Simulation summary

HSEsol run on GaBO3 (P21) finished: magnetization M = 0.00 μB/atom
DFT (r2SCAN) run on Ge3N4 (P-43m) finished: magnetization M = 0.00 μB/atom
r2SCAN+rVV10 run on Rb2BaGeTe4 (P213) finished: magnetization M = 0.00 μB/atom
DFT (r2SCAN) run on Pd19Pt2Au6O30 (Immm) finished: magnetization M = 0.00 μB/atom
r2SCAN+rVV10 run on KRhSe2 (R-3m) finished: magnetization M = 0.00 μB/atom
DFT (r2SCAN) run on La4OsCI2 (P-3m1) finished: magnetization M = 0.00 μB/atom
DFT (r2SCAN) run on CoNi2H4 (P4/mmm) finished: magnetization M = 0.00 μB/atom
DFT (r2SCAN) run on HfH3 (Pm-3n) finished: magnetization M = 0.00 μB/atom